We ran DFT-r2SCAN on sigma-Ni2P2O7 (space group P2_1/c) (remark: not the ground state) and found that its ΔEf is -1.99 eV/atom.